With r2SCAN+rVV10, we obtain for a full inhibitor layer of p-toluidine (bound by toluidine + OH* → C7H8N* + H2O) on amorphous HfO2 with 6.7 OH per 100 Å² of surface (1.19 nm² supercell, coverage of 4.2 molecules/nm²) (remark: this method missed its lab check on layers' densities and losses; one patch of a glass that a learned potential made; the full layer is unfavourable at 200 °C and 100 Pa) an average reaction energy per molecule of 0.29 eV.
With rev-vdW-DF2//r2SCAN+rVV10, we obtain for a full inhibitor layer of benzoic acid (bound by PhCOOH → C7H5O2* + ½ H2) on bare TiN(100) (1.78 nm² cell, 5.6 molecules per nm²) (remark: r2SCAN+rVV10 missed its lab check on layers' densities and losses; its electronic state is in doubt) an average reaction energy per molecule of -2.28 eV.